According to DFT (r2SCAN), Zr3ZnGa3(114) (Cmcm, no. 63) has a surface energy per unit area of 1.6 J/m2. According to DFT (r2SCAN), Cu10Hg3Zn2Sn5S20(31-2) (C2, no. 5) (remark: may be polar) has a surface energy per unit area of 0.5 J/m2. According to DFT (r2SCAN), V47WN24(010) (Cm, no. 8) has a surface energy per unit area of 3.1 J/m2. At the DFT (r2SCAN) level, KGeSb(10-12) (P63mc, no. 186) (remark: may be polar) shows a surface energy per unit area of 0.5 J/m2. According to DFT (PBEsol), Hf2Al(201) (I4/mcm, no. 140) has a surface energy per unit area of 2.1 J/m2. According to DFT (r2SCAN), the (111) surface of Y2ZnS4 (Fd-3m) has a surface energy per unit area of 0.7 J/m2. At the DFT (r2SCAN) level, double perovskite Ca2MgWO6(11-1) shows a surface energy per unit area of 1.3 J/m2. According to DFT (r2SCAN), Mg8Hg3ZnSe12(10-1) (P1, no. 1) has a surface energy per unit area of 0.4 J/m2. According to DFT (r2SCAN), the (011) surface of KNbO3 (Amm2) (remark: may be polar) has a surface energy per unit area of 0.8 J/m2. At the r2SCAN+rVV10 level, Hg2ZnSe3(22-1) (Cc, no. 9) shows a surface energy per unit area of 0.4 J/m2. According to DFT (PBEsol), the (011) surface of Y12Cu5Sb (Immm) has a surface energy per unit area of 1.1 J/m2. According to r2SCAN+U+rVV10, Bi2FeO6(10-11) (P321, no. 150) has a surface energy per unit area of 1.0 J/m2. At the r2SCAN+rVV10 level, the (10-12) surface of Y4InN3 (P63/mmc) shows a surface energy per unit area of 1.6 J/m2. At the DFT (r2SCAN) level, the (-121) surface of Ba7VW8O32 (P1) shows a surface energy per unit area of 0.5 J/m2. According to r2SCAN+rVV10, the (116) surface of HgCd2Te2Se (I-4m2) has a surface energy per unit area of 0.3 J/m2. At the DFT (r2SCAN) level, Pb15Tm8GeSb8O48(1-10) (P1, no. 1) shows a surface energy per unit area of 0.8 J/m2.